Simulation summary

1. β-W(111)/tetragonal LaOF(101) interface: r2SCAN+rVV10 shortest distance across the interface 1.96 angstrom, potential step due to the interface dipole 1.88 eV
2. amorphous Tm0.8Ta0.2O1.7 on 4H-SiC: r²SCAN (remark: a learned potential made the glass) insulator density 9.085 g/cm³, optical dielectric constant of the insulator 3.958
3. Pt5Ga3 deposited on GaN(000-1): r2SCAN with HSE06 band edges (remark: this method failed its lab check) barrier height Φ_Bn 1.14 eV, barrier height Φ_Bp 2.01 eV
4. tetragonal AgAuF4(112)/InSe(0001) (P6_3/mmc) stack: r2SCAN+rVV10 with HSE06 band edges band offset VBM(AgAuF4) − VBM(InSe) -1.69 eV, band offset CBM(AgAuF4) − CBM(InSe) -0.51 eV
5. tetragonal MgF2(100)/fluorite-type NiSi2(110) interface: r2SCAN+rVV10 (remark: an idealized interface; this method failed its lab check) reciprocal of the frozen-ion interface capacitance per unit area 9.9 m²/F, interface contribution to EOT (frozen ions) 3.4 angstrom
6. monolayer PbI2 on Cu(110): r2SCAN+rVV10 unrelaxed separation energy per unit area 0.509 J/m2, equilibrium interlayer distance d_eq 2.527 angstrom, WF of the contact 4.451 eV, E_vac(with sheet) − E_vac(without sheet) -0.578 eV
7. tetragonal CdZnTe2(112) [zincblende (110)]/chalcopyrite AgGaTe2(110) stack, coincidence cell 2: HSE06 (remark: not checked against measurements) band offset VBM(CdZnTe2) − VBM(AgGaTe2) -0.21 eV, band offset CBM(CdZnTe2) − CBM(AgGaTe2) 0.26 eV
8. Sn deposited on diamond(110): r²SCAN specific interface energy γ_i 3.80 J/m2
9. I4mm BaSrTi2O6(100) [perovskite (110)] on F-43m CdTe(110): r2SCAN+rVV10 with HSE06 band edges band offset VBM(BaSrTi2O6) − VBM(CdTe) -2.29 eV, band offset CBM(BaSrTi2O6) − CBM(CdTe) -0.28 eV
10. AlOs on amorphous SiO2: r²SCAN (remark: a learned potential made the glass) effective work function (EWF) 4.008 eV, electrode work function (WF) after interface cleavage 4.170 eV, unrelaxed interfacial separation energy per unit area 0.761 J/m2
11. β-Ba2TiO4(10-1) with a fcc Ag(111) overlayer: r2SCAN+rVV10 with HSE06 band edges (remark: this method failed a lab check: a barrier's change between two metals on one substrate) barrier height Φ_Bn 2.46 eV, barrier height Φ_Bp 3.30 eV
12. junction between SrSnO3 and LaScO3, (001) orientation, at the in-plane lattice constant of LaInO3: a dielectric-dependent hybrid + spin-orbit coupling (remark: this method failed a lab check: barrier for electrons) band offset CBM(LaScO3) − CBM(SrSnO3) 2.682 eV
13. orthorhombic PtGe(001)/SiC(110) (F-43m) interface: r2SCAN+rVV10 (remark: this method failed a lab check: work of separation) work of separation 2.48 J/m2
14. largely disordered Zr3Ir–a-Al2O3 interface, with 4.5 interfacial O atoms per nm²: r2SCAN with HSE06 band edges (remark: a learned potential made the glass; doubtful) barrier height Φ_Bp 4.962 eV
15. NiSi2(110)/ML MoTe2 junction: r2SCAN+rVV10 with HSE06 band edges (remark: this method failed a lab check: a barrier's change between two contacts, against spectra) barrier height Φ_Bn 0.797 eV, barrier height Φ_Bp 0.578 eV
16. Y5Sn3 on SiGe(001): r²SCAN specific interface energy γ_i -0.23 J/m2
17. Rh(111) in contact with Al2SiO5(101): r2SCAN+rVV10 with HSE06 band edges barrier height Φ_Bn 3.20 eV
18. Nb4N5 deposited on AlP(001): r2SCAN with HSE06 band edges (remark: this method failed its lab check) barrier height Φ_Bn 0.78 eV, barrier height Φ_Bp 1.48 eV
19. a-Zr0.9La0.1O1.95/SiGe stack: r²SCAN (remark: a learned potential made the glass; this method failed its lab check) insulator density 5.356 g/cm³, optical dielectric constant of the insulator 4.471
20. TiN(001) in contact with BaO-ended BaZrO3(001): r2SCAN+rVV10 with HSE06 band edges barrier height Φ_Bn 1.02 eV
21. Cu3Au(111) in contact with YOF(0001): r2SCAN+rVV10 (remark: this method failed a lab check: a work of adhesion's change between two substrates) work of separation 0.43 J/m2, work of adhesion (lesser of the work of separation and twice the metal surface energy) 0.43 J/m2, contact angle 137 °
22. hexagonal BeO(11-20)/half-Heusler YPtSb(110) interface: r2SCAN+rVV10 work of separation 0.64 J/m2, shortest distance across the interface 2.54 angstrom, potential step due to the interface dipole -0.33 eV
23. vertical MoS2/MoO3 heterostructure of monolayers: HSE06 with r2SCAN's spin-orbit shift (remark: unreliable, as it has next to no gap) calculated bandgap of MoO3 3.037 eV, calculated bandgap of MoS2 2.074 eV
24. largely disordered V3Y–a-Al2O3 interface: r2SCAN with HSE06 band edges (remark: a learned potential made the glass; doubtful) barrier height Φ_Bp 4.944 eV